First-principles data

Calculations on Bi on Ni's site in Ni2Al3 (P-3m1) (rich limits set by the pure elements or spontaneous vacancies, ignoring other compounds) with RPBE on r2SCAN geometries (remark: not checked against measurements) yield a solution energy (Ni-rich, Bi from bulk Bi) of 4.46 eV and a solution energy (Al-rich, Bi from bulk Bi) of 2.97 eV.